compound	space group	case	functional	result
Si2SnGe	P31m	-	PET-MAD-S 1.6 (machine-learned potential)	isotropic shear modulus μ (Hill approximation) 39.93 GPa; Young's modulus (Voigt–Reuss–Hill average) 100.2 GPa; elastic stiffness c11 125.8 GPa; elastic stiffness c12 46.47 GPa; elastic stiffness c13 28.45 GPa; elastic stiffness c33 153.0 GPa
1T-Sc2CCl2	#164	2D sheet, layer count 1	HSEsol	conduction band minimum below the vacuum level 4.77 eV
trigonal InGaPSb	#156	(11-20) slab, 6.3 Å thick film	DFT (PBEsol)	mean nearest-neighbour distance 2.490 Å; distance between the top and bottom atomic planes of the slab 5.121 Å; shortest interatomic distance 2.343 Å
epsilon-Ti2N	P42/mnm	(100) surface, 12.4 Å film	DFT (LDA)	density of states within about 0.2 eV of the Fermi energy 0.893 states/eV per atom